Computed values

formula & symmetry & system & method & remark & result \\
\hline
Ba$_{6}$Mg$_{7}$ & R$\bar{3}$m, #166 & point defect In$_{Mg}$ (3-fold site), 1 out of 14 & GAM & - & density of states within about 0.4 eV of the Fermi energy 1.015 states/eV per atom \\
TiCo4Au & F-43m & Pt substituting for Au, 1 in 4 & PET-OMat-S (machine-learned potential) & - & ΔE$_{sub}$ -0.76 eV \\
In$_{3}$AlN$_{4}$ & Pm, #6 & point defect Hg$_{Al}$ (site 1 of 2), 1 out of 4 & DFT-PBEsol & doubtful & total spin moment per cell 0.281 Bohr magnetons; max. atomic spin moment m$_{s}$ 0.102 Bohr magnetons \\
NbRh$_{2}$Zn & I4/mmm, #139 & - & PET-MAD-S 1.6 (machine-learned potential) & doubtful: it relaxed to a cell whose proportions differ from the given one's by over 8% & lowest optical phonon frequency at Γ (imaginary shown as negative) 139.7 cm⁻¹ \\
MgYAu2 & P4/mmm & - & DFT (r2SCAN) & - & unit-cell parameter a 3.427 Å; lattice constant c 6.915 Å; D$_{calc}$ 10.37 g cm⁻³; mean NN distance 2.937 Å; shortest interatomic contact 2.894 Å \\
Nb$_{2}$W$_{5}$C$_{7}$ & P$\bar{6}$m2, #187 & point defect N$_{C}$ (site 2 of 4), 3.57% N doping & DFT (r2SCAN) & - & density of states within about 0.4 eV of the Fermi energy 0.304 states/eV per atom \\
Ag$_{3}$SF$_{2}$ & C2/m, #12 & point defect Se$_{S}$, 1 out of 5 & MACE-MPA-0 (machine-learned potential) & - & ΔE$_{sub}$ -0.13 eV \\
VMoN$_{2}$ & P$\bar{6}$m2, #187 & - & hybrid DFT (HSE06) & - & density of states within about 0.2 eV of the Fermi energy 0.398 states/eV per atom; average v$_{F}$ 5.122 10⁵ m/s \\
Ga$_{4}$PAs$_{2}$Sb & P3m1, #156 & point defect Sn$_{Sb}$ (site 1 of 2), 1 out of 6 & DFT (LDA) & - & calculated energy gap between occupied and unoccupied states 0.000 eV \\
Pd3Au4 & Immm & (010) surface, 7.9 Å film & r2SCAN+SOC & doubtful: it includes the strain energy of another functional's geometry & surface energy σ 1.51 J/m2 \\
FeZn2 & I41/amd & - & BEEF-vdW & - & density of states within about 0.4 eV of the Fermi energy 0.592 states/eV per atom; near-E$_{F}$ spin polarization -46.62 %; max. atomic spin moment m$_{s}$ 2.259 Bohr magnetons \\
Mg$_{3}$ZnSi$_{4}$N$_{8}$ & C2, #5 & - & M06-2X & - & calculated energy gap 7.42 eV \\
Mo$_{3}$As$_{2}$P & R32, #155 & - & SCAN & doubtful: it includes the strain energy of another functional's geometry & formation enthalpy -0.37 eV/atom \\
InAl$_{4}$AsSb$_{4}$(11$\bar{2}$0) surface & R3m, #160 & film 4.3 angstroms in thickness & DFT-PBEsol & - & CBM depth below vacuum 3.75 eV \\
ZrPtIn$_{5}$ & P4/mmm, #123 & point defect Fe$_{Pt}$, 1 out of 4 & DFT (r2SCAN) & - & density of states within about 0.4 eV of the Fermi energy 0.442 states/eV per atom; near-E$_{F}$ spin polarization -5.14 %; max. atomic spin moment m$_{s}$ 2.330 Bohr magnetons \\
CaPS$_{3}$ & R$\bar{3}$, #148 & 2D sheet, 3 layers thick & r2SCAN+D4 & - & energy of cleavage 0.20 J/m2 \\
Cs$_{3}$Ag$_{2}$I & C2/c, #15 & - & r2SCAN+D3(BJ) & doubtful: it includes the strain energy of another functional's geometry & formation enthalpy -0.49 eV/atom \\
barium titanium molybdenum oxide Ba₂TiMoO₆ & Fm3̄m & neutral molybdenum vacancy, 40-atom host supercell, chemical potentials taken from the elemental phases & hybrid DFT (HSE06) & doubtful: it includes the strain energy of another functional's geometry & formation enthalpy 1.92 eV \\
ZrAsS & Immm, #71 & - & DFT (r2SCAN) & - & average volume per atom 19.4 Å³ per atom \\
PdNiP(100) surface & P4/nmm, #129 & film 14.3 angstroms in thickness & DFT-PBEsol & - & density of states within about 0.2 eV of the Fermi energy 0.470 states/eV per atom \\
Ti$_{3}$V$_{2}$C$_{5}$(010) surface & C2/m, #12 & film 6.3 angstroms in thickness & DFT-PBEsol & - & density of states within about 0.2 eV of the Fermi energy 0.307 states/eV per atom \\
CoCu$_{4}$ & - & film, in (0001) orientation,, thickness ≈ 10 Å, indexed as {111} in the underlying cubic cell & HSE03 & - & density of states within about 0.2 eV of the Fermi energy 0.299 states/eV per atom; near-E$_{F}$ spin polarization -17.24 %; max. atomic spin moment m$_{s}$ 2.037 Bohr magnetons \\
Sn$_{3}$Ge$_{3}$Se$_{2}$Te$_{4}$ & P1, #1 & point defect Sb$_{Ge}$ (site 3 of 3), 1 out of 6 & rVV10 & - & unit-cell parameter a 4.341 Å; b 7.559 Å; lattice constant c 12.00 Å; mean dopant-site bond length (CN = 6) 3.150 Å; volume change per atom 1.402 % \\
HfTiNi & Pnma, #62 & - & hybrid DFT (HSE06) & doubtful: it includes the strain energy of another functional's geometry & formation enthalpy -0.32 eV/atom \\
GeSi4C4Sn & I-4 & neutral Si vacancy, 40-atom cell & hybrid DFT (HSE06) & - & mean radial shift ⟨Δr⟩ of the defect's first neighbours (negative if inward) 0.027 Å; max. displacement of host atoms 1.925 Å \\
Y$_{5}$Pd$_{4}$In(110) surface & P4/mmm, #123 & film 4.9 angstroms in thickness & DFT (r2SCAN) & - & mean NN distance 2.820 Å; film thickness (nucleus to nucleus) 2.627 Å; shortest interatomic contact 2.760 Å \\
HfGeTe & P4/nmm, #129 & - & hybrid DFT (HSE06) & - & density of states within about 0.2 eV of the Fermi energy 0.147 states/eV per atom \\
PdIn & C2/m & - & DFT (LDA) & - & density of states within about 0.4 eV of the Fermi energy 0.373 states/eV per atom \\
SrNiPb3 & I4mm & - & DFT (r2SCAN) & - & formation enthalpy -0.31 eV/atom \\
TaV$_{5}$C$_{4}$ & - & film, in (100) orientation,, roughly 12 angstroms thick, using the ordered phase's crystallographic axes, outermost vanadium atoms replaced by tungsten & DFT-PBEsol & - & density of states within about 0.2 eV of the Fermi energy 0.650 states/eV per atom \\
SrPb$_{2}$Te$_{2}$Se & C2/m, #12 & - & MACE-MPA-0 (machine-learned potential) & - & shear modulus (VRH average) 21.39 GPa; polycrystalline Young's modulus (Hill) 53.99 GPa; ω$_{max}$(Γ) of the simulation cell 158.4 cm⁻¹; mixing energy relative to SrPb$_{2}$Te$_{3}$ and SrPb$_{2}$Se$_{3}$ in the P$\bar{3}$m1 structure 0.905 meV per atom; polycrystalline Poisson's ratio ν (Hill average) 0.262; aggregate compressional wave velocity V$_{P}$ 3.144 km/s \\
AgSn$_{4}$(101) surface & P4/nbm, #125 & film 4.4 angstroms in thickness & DFT (r2SCAN) & - & work function 4.27 eV \\